{"formula": "C at the Σ11 (332)[1-10] symmetric tilt grain boundary in bcc W", "case": "interstitial, 4.25 solute atoms per nm²", "xc": "PBEsol + spin-orbit coupling + Landauer transport", "remark": "the same calculation in r2SCAN missed its lab check on pure metals' clean boundaries; the functionals differ widely on the added resistance; may not be converged", "impurity-induced excess boundary resistance (resistance × area) [fΩ m²]": -0.25, "RA [fΩ m²]": 1.71, "average probability of electron reflection [%]": 57.4, "Landauer conductance per unit area [×10¹⁵ S/m²]": 0.3351}
{"formula": "Ru at the Σ9 (114)[1-10] symmetric tilt grain boundary in fcc Rh", "case": "Rh-site substitution, solute areal density 0.82 nm⁻²", "xc": "PBEsol + Landauer transport", "remark": "the same calculation in r2SCAN missed its lab check on pure metals' clean boundaries; may not be converged", "impurity-induced excess boundary resistance (resistance × area) [fΩ m²]": 0.007, "RA [fΩ m²]": 0.426, "average probability of electron reflection [%]": 50.1, "Landauer conductance per unit area [×10¹⁵ S/m²]": 1.175}
{"formula": "Ni at the [001] Σ17 (410) symmetric tilt GB in fcc Cu", "case": "Cu-site substitution, solute areal density 1.26 nm⁻²", "xc": "PBEsol + Landauer transport", "remark": "the same calculation in r2SCAN missed its lab check on pure metals' clean boundaries; the solute hardly binds there; the solute's site lies off the boundary plane; may not be converged", "impurity-induced excess boundary resistance (resistance × area) [fΩ m²]": 0.019, "RA [fΩ m²]": 0.147, "average probability of electron reflection [%]": 14.3, "Landauer conductance per unit area [×10¹⁵ S/m²]": 0.9757}
{"formula": "W substituting for Al at the Σ5 (310)[001] symmetric tilt grain boundary in θ-CuAl2", "case": "solute coverage of 1.1 nm⁻²", "xc": "LAK + Landauer transport", "remark": "the same calculation in r2SCAN missed its lab check on pure metals' clean boundaries; may include another fault beside the boundary; may not be converged", "impurity-induced excess boundary resistance (resistance × area) [fΩ m²]": 0.262, "RA [fΩ m²]": 0.786, "average probability of electron reflection [%]": 41.7, "Landauer conductance per unit area [×10¹⁵ S/m²]": 0.5303}
{"formula": "Sn on the Si site at the (011) twin boundary in MnP-type NiSi", "case": "solute coverage of 1.51 nm⁻²", "xc": "PBEsol + Landauer transport", "remark": "the same calculation in r2SCAN missed its lab check on pure metals' clean boundaries; may not be converged", "impurity-induced excess boundary resistance (resistance × area) [fΩ m²]": 0.080, "RA [fΩ m²]": 1.86, "average probability of electron reflection [%]": 51.5, "Landauer conductance per unit area [×10¹⁵ S/m²]": 0.2765}
{"formula": "Mn substituting for Si at the Σ5 (310)[001] symmetric tilt grain boundary of fluorite CoSi2", "case": "solute coverage of 1.12 nm⁻²", "xc": "LDA + Landauer transport", "remark": "the same calculation in r2SCAN missed its lab check on pure metals' clean boundaries; a lower structure may exist; what a magnetic solute adds depends strongly on the functional; may not be converged", "impurity-induced excess boundary resistance (resistance × area) [fΩ m²]": 0.24, "RA [fΩ m²]": 2.44, "average probability of electron reflection [%]": 66.5, "Landauer conductance per unit area [×10¹⁵ S/m²]": 0.2720}
{"formula": "substitutional W on Ru sites at the Σ3 (111)[1-10] STGB in CsCl-structured RuAl", "case": "solute coverage of 3.24 nm⁻²", "xc": "r2SCAN + Landauer transport", "remark": "this method missed its lab check on pure metals' clean boundaries; may not be converged", "impurity-induced excess boundary resistance (resistance × area) [fΩ m²]": 0.7, "RA [fΩ m²]": 2.20, "average probability of electron reflection [%]": 75.3, "Landauer conductance per unit area [×10¹⁵ S/m²]": 0.3419}
{"formula": "substitutional Ru on the Al site at the Σ7(321)[-111] symmetric tilt grain boundary in CsCl-type NiAl", "case": "solute coverage of 3.26 nm⁻²", "xc": "PBEsol + Landauer transport", "remark": "the same calculation in r2SCAN missed its lab check on pure metals' clean boundaries; may not be converged", "impurity-induced excess boundary resistance (resistance × area) [fΩ m²]": 0.308, "RA [fΩ m²]": 1.02, "average probability of electron reflection [%]": 51.7, "Landauer conductance per unit area [×10¹⁵ S/m²]": 0.5076}
{"formula": "Mg at the Σ7 (0001) twist grain boundary in hcp Ru", "case": "substituting for Ru, 0.75 solute atoms per nm²", "xc": "LAK + Landauer transport", "remark": "the same calculation in r2SCAN missed its lab check on pure metals' clean boundaries; may not be converged", "impurity-induced excess boundary resistance (resistance × area) [fΩ m²]": 0.054, "RA [fΩ m²]": 0.687, "average probability of electron reflection [%]": 53.8, "Landauer conductance per unit area [×10¹⁵ S/m²]": 0.7825}
{"formula": "fcc Ir Σ3(111)[1-10] symmetric tilt GB (coherent twin) with Mg solute", "case": "Ir-site substitution, solute areal density 3.12 nm⁻²", "xc": "r2SCAN + Landauer transport", "remark": "this method missed its lab check on pure metals' clean boundaries; may not be converged", "impurity-induced excess boundary resistance (resistance × area) [fΩ m²]": 0.287, "RA [fΩ m²]": 0.385, "average probability of electron reflection [%]": 42.1, "Landauer conductance per unit area [×10¹⁵ S/m²]": 1.094}
{"formula": "bcc Mo Σ17(530)/[001] symmetric tilt GB with F solute atoms", "case": "interstitial dopant, areal concentration 1.15×10¹⁸ m⁻²", "xc": "LAK + Landauer transport", "remark": "the same calculation in r2SCAN missed its lab check on pure metals' clean boundaries; may not be converged", "impurity-induced excess boundary resistance (resistance × area) [fΩ m²]": 0.066, "RA [fΩ m²]": 1.00, "average probability of electron reflection [%]": 53.7, "Landauer conductance per unit area [×10¹⁵ S/m²]": 0.5353}
{"formula": "W replacing Sc at the Σ = 3 (112)[1-10] symmetrical tilt grain boundary in Cu3Au-type Al3Sc", "case": "solute coverage of 1.22 nm⁻²", "xc": "r2SCAN + Landauer transport", "remark": "this method missed its lab check on pure metals' clean boundaries; may not be converged", "impurity-induced excess boundary resistance (resistance × area) [fΩ m²]": 0.25, "RA [fΩ m²]": 2.03, "average probability of electron reflection [%]": 53.2, "Landauer conductance per unit area [×10¹⁵ S/m²]": 0.2626}